First-principles data

## monoclinic BiSbTe3 (space group P2/m, No. 10), two-dimensional (2D) nanosheet, 2 layers
LDA results
remark: doubtful: it includes the strain energy of another functional's geometry
cleavage energy: 0.4 J/m²

## tetragonal TiZrSr2O6 (space group I4/m, No. 87)
LDA results
lattice constant a: 5.552 Å
lattice constant c: 8.016 Å
density: 5.514 g/cm³
mean distance to the nearest neighbour: 2.076 Å
shortest distance between two atoms: 1.940 Å

## Pd2Si (space group P-62m), (10-10) surface, 5.6 Å film
PBEsol results
work function: 4.8 eV
observed: Pd2Si (P-62m): work function 5.1 eV (approximate mid-value of reported values)

## In4AlN2Sb3 (space group R3m)
PET-MAD-S 1.6 (machine-learned potential) results
volume: 25 Å³ per atom

## Ga2SeS (space group P63mc), sheet, 2 layers
HSE06@PBE results
remark: doubtful
ionization potential: 5.9 eV

## cubic nickel(II) oxide (NiO) (space group Fm-3m, No. 225), (110) slab, 8.7 Å film
PBEsol results
remark: doubtful
mean distance to the nearest neighbour: 1.990 Å
distance between the film's outermost nuclei: 7.171 Å
shortest distance between two atoms: 1.902 Å

## B20 NiSi (space group P213), neutral Si vacancy, 32-atom cell
PBEsol results
mean outward shift of the defect site's first shell of neighbours: 0.068 Å
largest shift of a host atom: 0.108 Å

## orthorhombic NbHfC2 (space group Pmmn, No. 59), (010) slab, 4.6 Å film
WC results
remark: doubtful: it includes the strain energy of another functional's geometry
surface energy: 2.1 J/m²

## orthorhombic zirconium(IV) sulfide (ZrS2) (space group Pca21, No. 29), (100) slab, 6.4 Å film
r2SCAN results
surface energy: 1.0 J/m²

## cubic sodium selenoantimonate, (001) slab, 7.4 Å film
revPBE+D3(BJ) results
remark: doubtful: it includes the strain energy of another functional's geometry
surface energy: 0.5 J/m²

## trigonal Hg7K2 (space group P-3m1, No. 164)
r2SCAN results
density of states within about 0.4 eV of the Fermi level: 0.333 states/eV per atom

## orthorhombic TiAg2BaSe4 (space group I222, No. 23), (010) slab, 7.5 Å film
PBEsol results
calculated smallest direct gap: 1.276 eV

## CuMnSb (space group I-4m2), neutral Mn-on-Sb antisite, 24-atom cell, from the pure elements
PET-OMat-S (machine-learned potential) results
remark: doubtful
defect formation energy: 1.5 eV

## orthorhombic CuCoSi2 (space group Pmn21, No. 31)
PW91 results
density of states within about 0.2 eV of the Fermi level: 0.394 states/eV per atom

## InGaSb2 (space group P3m1)
PBEsol results
lattice constant a: 4.453 Å
lattice constant c: 7.354 Å
density: 5.629 g/cm³
mean distance to the nearest neighbour: 2.698 Å
shortest distance between two atoms: 2.658 Å

## orthorhombic InAlSc2N4 (space group Pmm2, No. 25)
GW (G₀W₀@PBE) results
calculated band gap: 2.4 eV

## InGa5S6, sheet
SCAN results
remark: doubtful
ionization potential: 6.6 eV

## trigonal GaB2As3 (space group P3m1, No. 156), neutral Li_i defect, 24-atom cell, from the pure elements
PET-OMat-S (machine-learned potential) results
defect formation energy: 0.7 eV

## P2O5 (space group Fdd2), neutral O vacancy (site 3 of 3), 42-atom cell
PBEsol results
mean outward shift of the defect site's first shell of neighbours: -0.254 Å
largest shift of a host atom: 0.362 Å

## monoclinic Al8Se7S (space group Cm, No. 8), neutral S_Se defect (site 1 of 7), 32-atom cell, from the pure elements
PBE+D3(BJ) results
defect formation energy: -0.5 eV

## AlSe (space group C2/m), sheet, 3 layers
LDA results
electron affinity: 3.9 eV

## alpha-lead(IV) oxide, neutral O_i defect, 24-atom cell, Pb-rich
LDA results
remark: doubtful: it includes the strain energy of another functional's geometry
defect formation energy: 2.8 eV

## tetragonal Cu2SrSb2 (space group P4/nmm, No. 129)
PBEsol results
volume: 22 Å³ per atom

## orthorhombic AuK3Si4 (space group Pmmn, No. 59)
optB88-vdW results
calculated band gap: 0.8 eV

## zinc-blende SiGe (space group F-43m, No. 216), (110) slab, 6.0 Å film, hydrogen-capped
HSE06@PBE results
ionization potential: 5.1 eV

## orthorhombic platinum silicide, (001) slab, 14.8 Å film
rev-vdW-DF2 results
remark: doubtful: it includes the strain energy of another functional's geometry
surface energy: 1.8 J/m²

## beta-silicon nitride, (0001) slab, 4.4 Å film
HSE06@PBE results
electron affinity: 4.1 eV
observed: Si3N4 (amorphous): electron affinity 2.1 eV

## alpha-cristobalite silicon dioxide, (100) slab, 7.5 Å film
PBE+D3(BJ) results
remark: doubtful: it includes the strain energy of another functional's geometry
surface energy: 0.6 J/m²
observed: SiO2 (phase not stated): mean surface energy 0.287 J/m²

## monoclinic Zr4HfC2N3 (space group Cm, No. 8), B_C defect (site 1 of 2), 1 in 6
PBEsol results
lattice constant a: 5.640 Å
lattice constant b: 3.258 Å
lattice constant c: 13.40 Å
mean distance from the doped site to its 6 nearest neighbours: 2.339 Å
change in volume per atom: 0.781 %

## rhombohedral SiGe5N8 (space group R-3m, No. 166)
PBEsol+D3 results
remark: doubtful: it includes the strain energy of another functional's geometry
energy of mixing from Ge3N4 and Si3N4 in the Fd-3m structure: 1.212 meV/atom

## TiWTe3S, sheet
PBEsol results
lattice constant a: 3.412 Å
lattice constant b: 6.101 Å
mean distance to the nearest neighbour: 2.546 Å
height between the outermost atoms: 3.799 Å
mean distance from W to its 6 nearest neighbours: 2.669 Å
mean distance from Ti to its 6 nearest neighbours: 2.657 Å

## t-zirconium dioxide
HSE06 results
calculated band gap: 5.7 eV
observed: band gap 5.8 eV (tetragonal)